First-principles data

m-hafnium dioxide, La-Si pair (LaHf–SiHf), charge 0, spin 1/2, about C1 symmetry, nucleus: O with 3 Hf at 2.05 to 2.12 Å, 2.68 Å from the atom with the most spin; DFT-HSE06 (remark: a lower, rearranged state exists); smallest-magnitude principal value of the ¹⁷O hyperfine tensor: -1.42 MHz; principal component of A(¹⁷O) with the second-largest magnitude: -1.55 MHz; principal component of A(¹⁷O) with the largest absolute value: -12.0 MHz; A_iso^core(¹⁷O): 2.73 MHz
hafnium zirconate in Pc, N-Y pair (NO–YHf), polar orthorhombic phase, Hf and Zr in alternate (001) planes, charge +3, spin 1/2, on the O site with 2 Hf and 1 Zr at a mean 2.11 Å, about C1 symmetry, nucleus: O with 1 N at 1.33 Å, 2 Zr at 2.24 to 2.27 Å and 1 Hf at 2.70 Å, 1.33 Å from the atom with the most spin; DFT-HSE06; smallest-magnitude principal value of the ¹⁷O hyperfine tensor: 14.7 MHz; principal component of A(¹⁷O) with the second-largest magnitude: 16.9 MHz; principal component of A(¹⁷O) with the largest absolute value: -100 MHz; A_iso^core(¹⁷O): 30.6 MHz
alpha-aluminium oxide, F-Mg pair (FO–MgAl), charge +1, spin 1/2, about C1 symmetry, nucleus: O with 4 Al at 1.87 to 2.03 Å, 2.49 Å from the atom with the most spin; DFT-HSE06 (remark: HSE06, which gave the structure, may spread the hole too far); smallest-magnitude principal value of the ¹⁷O hyperfine tensor: 8.50 MHz; principal component of A(¹⁷O) with the second-largest magnitude: 8.58 MHz; principal component of A(¹⁷O) with the largest absolute value: -68.1 MHz; A_iso^core(¹⁷O): 21.3 MHz
monoclinic zirconium oxide in P2₁/c, La-Sc pair (LaZr–ScZr), charge -1, spin 1/2, about C1 symmetry, nucleus: O with 1 O at 2.12 Å, 3 Zr at 2.18 to 2.21 Å and 1 Sc at 2.66 Å, 2.12 Å from the atom with the most spin; DFT-HSE06 (remark: this charge is never the stable one); smallest-magnitude principal value of the ¹⁷O hyperfine tensor: -0.37 MHz; principal component of A(¹⁷O) with the second-largest magnitude: -1.03 MHz; principal component of A(¹⁷O) with the largest absolute value: -230 MHz; A_iso^core(¹⁷O): 65.9 MHz